Calculated properties

[HISS] Si3≡Si• dangling bond near the SiO2/Si(001) interface, located in Si, interface 2 at a distance of 0.8 Å (remark: one site in one model; shallow levels aren't counted): stable charge with the Fermi level at the VBM of Si = 0.00 e, stable charge with the Fermi level at the CBM of Si = -1 e
[TASK] H_i near the interfaces of the Hf0.5Zr0.5O2/SiO2/Si(001) stack, Δz = 6.5 Å into Si from interface 1 (top (001) face, Si against SiO2), 2 Si bonded in the +1 state, 1 Si in the -1 state (remark: one site in one model; shallow levels aren't counted; its depth differs with its charge): stable charge with the Fermi level at the VBM of Si = 1 e, stable charge with the Fermi level at the CBM of Si = -1 e
[r²SCAN] a Si dangling bond (backed by two Si and one O) with P in place of the Si near the interface of Al2O3 on Si(001), 0.6 Å into the Si from interface 2, the lower (001) face of Si against Al2O3 (remark: one site in one model; shallow levels aren't counted): stable charge with the Fermi level at the VBM of Si = -1 e, stable charge with the Fermi level at the CBM of Si = -2 e
[r²SCAN] vacant N site near the junction of Si3N4 with the (001) surface of Si, distance to interface 2 = 4.3 Å, in a-Si3N4, Si coordination number 3 (remark: one site in one model; shallow levels aren't counted): stable charge with the Fermi level at the VBM of Si = 1 e, stable charge with the Fermi level at the CBM of Si = 0.00 e
[TASK] vacant N site near the junction of Si2N2O with the (001) surface of Si, distance to interface 2 = 3.2 Å, in a-Si2N2O, Si coordination number 3 (remark: one site in one model; shallow levels aren't counted): stable charge with the Fermi level at the VBM of Si = 1 e, stable charge with the Fermi level at the CBM of Si = -1 e
[HISS] silicon dangling bond with two Si neighbors and one O neighbor, near the interface of a HfO2/SiO2 bilayer on Si(001), 0.6 Å beneath the top (001) surface of Si in contact with SiO2, interface 1 (remark: one site in one model; shallow levels aren't counted): stable charge with the Fermi level at the VBM of Si = 1 e, stable charge with the Fermi level at the CBM of Si = 0.00 e
[TASK] a Si vacancy near the interface of HfO2 on Si(001), 3.1 Å into the Si from interface 1, the upper (001) face of Si against HfO2, at a site bonded to 4 Si (remark: one site in one model; shallow levels aren't counted; includes a wider rearrangement of the stack; the carrier is trapped on other atoms nearby): stable charge with the Fermi level at the VBM of Si = 2 e, stable charge with the Fermi level at the CBM of Si = -2 e
[HSE06] regular Si-Si bond with added H near the interface of Si4O5N2 on Si(001), located in Si, interface 1 at a distance of 1.0 Å (remark: one site in one model; shallow levels aren't counted; the passivant doesn't stay bonded at the defect; the defect moves or rebonds away from this site): stable charge with the Fermi level at the VBM of Si = 1 e, stable charge with the Fermi level at the CBM of Si = 0.00 e